Computed values

Crystal & Symmetry & Case & Functional & Remark & Result \\
\hline
HfVCo4 & F-43m & Sc substituting for Hf, 1 in 4 & OFR2 & doubtful: it includes the strain energy of another functional's geometry & ΔE$_{sub}$ 0.42 eV \\
Pb$_4$SSe$_2$Te & R3m & Na-on-Pb substitution (NaPb) (next to 3 Se and 3 Te), 1/16 substitution & r2SCAN meta-GGA & - & ΔE$_{sub}$ -0.50 eV \\
GaMgPd$_2$Sr & I-4m2 & - & DFT (PBEsol) & - & density of electronic states g(E) within roughly 0.4 eV on either side of the Fermi level 0.451 states/eV per atom \\
Sr2SnO4 & P42/ncm & Mn substituting for Sn, 1 in 4 & DFT (PBEsol) & - & net spin magnetisation per cell 3 Bohr magnetons; largest local magnetic moment (spin contribution) 2.506 Bohr magnetons \\